Calculated properties

compound, system, method, remark, lowest stable charge [e]
silicon-I, B interstitial, DD-RSH-CAM, a lower state may be missing; a further charge may be stable; this method missed its lab check, -1